Simulation summary

Within TPSS, a (001) slab of Cd3SSe2 (space group Immm, #71) (5.9 Å thick film) is found to have a work function of 4.9 eV.
A (100) slab of In2AlAs3 (space group I-4m2, #119) (6.3 Å thick film) was studied in DFT-PBEsol, where its electron affinity equals 4.8 eV.
Co3PtPd8Ni4 (space group R3m) was studied in EAM (force field), where its shear modulus (Hill average) equals 57.39 GPa, its Young's modulus (Hill average) equals 155.9 GPa, its elastic constant C11 equals 278.0 GPa, its elastic constant C12 equals 145.9 GPa, its elastic constant C13 equals 129.3 GPa and its elastic constant C33 equals 288.7 GPa.
Within DFT-PBE, a (110) slab of tetragonal WSi2 (11.3 Å thick film) is found to have a work function of 4.3 eV. When WSi2 (I4/mmm) is measured, the work function is 4.7 eV (300 K).